Calculated properties

ordered In0.5Ga0.5Se, Cd dopant on an In site in a sheet, 11.1% Cd doping by DFT-PBEsol (remark: doubtful) => total spin moment ms of the cell 0.500 μB, highest spin magnetic moment among all atomic sites 0.053 μB